EAM (force field) run on Fe₆Co₂PdPtNi₆ (Fmm2) finished: bulk modulus = 154 GPa
PET-OMAD-S+D3(BJ) (machine-learned potential) run on Na2LiCa6N3Te3 (C2/m) finished: bulk modulus = 59 GPa